DFT results

formula & space group & method & hole effective mass (harmonic mean over directions) [m0] & Voigt–Reuss–Hill shear modulus [GPa] & aggregate Young's modulus Y (VRH) [GPa] & mixing energy relative to Te and Se in the P3121 structure [meV per atom] & polycrystalline Poisson's ratio ν (Hill average) & aggregate compressional wave velocity V$_{P}$ [km/s] \\
\hline
TeSe5 & C2 & r²SCAN+D3(BJ) & 0.327 & 10.59 & 26.82 & -1.797 & 0.267 & 2.551 \\